{"compound": "amorphous HfO2 with 6.7 OH/nm²", "system": "reaction HfCl4 → HfCl3* + Cl* at a full inhibitor layer of pinacolborane (bound by HBpin + H* → BC6H12O2* + H2; 3.3 per nm²), 10 Pa gas pressure, 1.19 nm² cell", "method": "transition-state theory on HSE06-D3(BJ)//r2SCAN+rVV10", "remark": "not checked against measurements; from a constrained structure, not a true saddle; one patch of a glass that a learned potential made; the final products' energy is unknown; the top may be a constrained point on the way into the layer; with estimated vibrations", "log10 of the net rate per site in s⁻¹, ignoring competing reactions (150 °C)": -35.6, "log10 of the net rate per site in s⁻¹, ignoring competing reactions (250 °C)": -29.0, "log10 of the net rate per site in s⁻¹, ignoring competing reactions (350 °C)": -24.5}
{"compound": "hydroxylated α-cristobalite SiO2(101) (4.9 single silanols/nm²)", "system": "(1-ethyl-1,4-cyclohexadiene)(ethylbenzene)ruthenium adsorbed, 1.63 nm² supercell", "method": "r2SCAN+rVV10", "remark": "not checked against measurements", "molecular adsorption energy (negative if bound) [eV]": -1.02}
{"compound": "bare (100) face of TiN", "system": "reaction [C6H6N]* + Mo(CO)6 → [C6H6N]Mo(CO)5* + CO at a full inhibitor layer of aniline (bound by aniline → C6H6N* + ½ H2; 4.5 per nm²), 1.78 nm² supercell", "method": "optB88-vdW//r2SCAN+rVV10", "remark": "not checked against measurements; from a constrained structure, not a true saddle", "transition-state energy (relative to the separated reactants) [eV]": 4.87, "activation barrier (from the adsorbed state) [eV]": 5.30}
{"compound": "bare Cu(111)", "system": "reaction Ru(tmm)(CO)3 → Ru(tmm)(CO)2* + CO* (Ru(tmm)(CO)3 = tricarbonyl(trimethylenemethane)ruthenium) at a full inhibitor layer of butyltrihydroxysilane (bound by Si(nBu)(OH)3 → SiC4H11O3* + ½ H2; 5.4 per nm²), 1.48 nm² cell, gas at 10 Pa", "method": "transition-state theory on r2SCAN+rVV10", "remark": "not checked against measurements; a surface atom is drawn up, over an unknown barrier; from a constrained structure, not a true saddle; its electronic state is in doubt; the reference layer relaxed to a lower form; with estimated vibrations", "Arrhenius activation energy of the reaction from the adsorbed state (250 °C) [eV]": 3.73, "log10 of the prefactor of the reaction from the adsorbed state in s⁻¹ (250 °C)": 12.6, "log10 of the rate constant of the reaction from the adsorbed state in s⁻¹ (250 °C)": -23.4, "log10 of the reaction probability per collision (250 °C)": -38.5}
{"compound": "clean (0001) facet of Ru", "system": "reaction C7H18NSi* → CH2* + C6H16NSi* at a full inhibitor layer of (diethylamino)trimethylsilane (bound by SiMe3(NEt2) → SiC7H18N* + ½ H2; 1.9 per nm²), 1.57 nm² supercell", "method": "transition-state theory on r2SCAN+rVV10", "remark": "this method missed its lab check on layers' densities and losses; faster ways of decomposing weren't searched; the product can fall back, so it assumes a further step that takes 1 s; the products may lie far above their lowest places; with estimated vibrations", "log10 of the net rate per site in s⁻¹, ignoring competing reactions (150 °C)": 2.8, "log10 of the net rate per site in s⁻¹, ignoring competing reactions (250 °C)": 2.2, "log10 of the net rate per site in s⁻¹, ignoring competing reactions (350 °C)": 1.7, "log10 of the net rate per site in s⁻¹, ignoring competing reactions (450 °C)": 1.4}
{"compound": "bare W(110)", "system": "tetrakis(dimethylamido)hafnium adsorbed on a full inhibitor layer of phenylphosphonic acid (bound by PhPO3H2 → PC6H6O3* + ½ H2; 2.0 per nm²), 1.48 nm² cell", "method": "transition-state theory on rev-vdW-DF2//r2SCAN+rVV10", "remark": "not checked against measurements; with estimated vibrations", "Arrhenius activation energy of molecular desorption (250 °C) [eV]": 0.72, "log10 of the rate constant of molecular desorption in s⁻¹ (150 °C)": 10.5, "log10 of the rate constant of molecular desorption in s⁻¹ (250 °C)": 12.2}